First-principles data

MgZrPbO5 (P-1) by DFT-HSE06 → calculated band gap 3.09 eV
rhombohedral RbBiSeTe (No. 160), same cell size and shape as RbBiSTe by DFT (LDA) → calculated band gap 1.13 eV
orthorhombic Nb2Pd (No. 69), +0.5% isotropic strain within the (100) plane by DFT-PBEsol (remark: without LO-TO splitting) → top optical phonon 228 cm⁻¹
monoclinic Fr2Ga2Sb2O (No. 12) by r2SCAN+D3(BJ) (remark: without LO-TO splitting) → top optical phonon 640 cm⁻¹